Simulation summary

formula; space group; case; functional; remark; result
orthorhombic TiCo; Cmcm; -; DFT-HSE06; -; density of states within about 0.2 eV of the Fermi level 0.212 states/eV per atom
tetragonal Pr2BiO2; I4/mmm; (101) slab, 3.8 Å thin film; DFT-PBEsol; -; "mean distance to the nearest neighbour 2.400 Å; distance between the film's outermost nuclei 2.005 Å; shortest distance between two atoms 2.202 Å"
tetragonal Ta2Nb2Mn; I4/mmm; (110) slab, 8.9 Å thin film; DFT-r2SCAN; -; "mean distance to the nearest neighbour 2.615 Å; distance between the film's outermost nuclei 6.881 Å; shortest distance between two atoms 2.474 Å"
SrCuCrAs2; I-4m2; (100) surface, 6.0 Å film; WC; -; work function 3.35 eV
orthorhombic SrCa3Ge2O8; Amm2; -; DFT-HSE06; -; calculated band gap 4.95 eV
rhombohedral Sn4P5N3; R3; -; MACE-MPA-0 (machine-learned potential); doubtful: it relaxed to a cell whose proportions differ from the given one's by over 8%; "transverse speed of sound in a polycrystal 1.565 km/s; elastic Debye temperature 197.1 K"
TiNiSi-type MnCoGe; -; (001) slab, 3.5 Å thin film; DFT-HSE06; doubtful; work function 4.27 eV
tetragonal Zr6PtPd; I4/mmm; (100) slab, 4.7 Å thin film; HSE12s; doubtful; density of states within about 0.2 eV of the Fermi level 0.749 states/eV per atom
orthorhombic Al4PAsSb2; Amm2; Pb atom occupying an Al lattice site (next to 2 As and 2 Sb), sublattice concentration 1/24; DFT-HSE06; -; "calculated widest gap near the Fermi level 0.855 eV; calculated gap between filled and empty levels 0.000 eV"
CrAlF6; R-3; (11-20) surface, 7.4 Å film; DFT (LDA); -; ionization energy 7.78 eV
triclinic ordered InAs0.5Sb0.5; P1; -; SCAN+rVV10; -; calculated gap between filled and empty levels 0.000 eV
hexagonal UHg2; P6/mmm; (10-10) slab, 13.2 Å thin film; DFT-PBEsol; -; work function 4.51 eV